## Co4HfNbSi4 (Cmmm)
MACE-MPA-0 (machine-learned potential) results
frequency of the lowest Γ-point optical mode (negative values denote imaginary frequencies): 80.48 1/cm